DFT results

Crystal, System, Theory, Remark, Result
clean Ge(111)-2×2 adatom surface, "neutral Bi atom on Ge's site, 1.66 nm² cell", rev-vdW-DF2//r2SCAN+rVV10, r2SCAN+rVV10 missed its lab check, "segregation energy, sixth layer → adatom position, negative if favourable -1.48 eV; E_seg (layer 6 → layer 1, site beneath an adatom), negative if favorable -1.09 eV; ΔE_seg(6→1, 3-fold site), negative = favourable -1.27 eV; E_seg(6→2), negative = favourable -0.69 eV; energy change on moving the atom from the sixth layer to the third layer -0.38 eV"
"clean AlN(000-1) 2x2, Al adatom model", "neutral B atom on Al's site, 1.00 nm² cell", RPBE//r2SCAN+rVV10, r2SCAN+rVV10 missed its lab check, "segregation energy, sixth layer → adatom position, negative if favourable -1.41 eV; E_seg(6→2), negative = favourable -0.80 eV; E_seg(6→4), negative = favourable -0.12 eV"
clean Ge(111)-2×2 with adatoms, "neutral S atom on Ge's site, 1.66 nm² cell", rev-vdW-DF2//r2SCAN+rVV10, r2SCAN+rVV10 missed its lab check; the dopant has lost some of that site's bonds, "segregation energy, sixth layer → adatom position, negative if favourable -1.32 eV"